Simulation summary

| Compound | Space group | System | Functional | Remark | Metastable (2+/+) level relative to the valence band maximum [eV] | Metastable (−/2−) level relative to the valence band maximum [eV] | Metastable (2−/3−) level relative to the valence band maximum [eV] | Metastable (3−/4−) level relative to the valence band maximum [eV] |
|---|---|---|---|---|---|---|---|---|
| monoclinic HfO2 | P21/c | S on O's site next to a vacancy of Hf | DFT-r2SCAN | S_O–v_Hf can rearrange into a lower defect | 3.49 | 2.19 | 2.92 | 2.28 |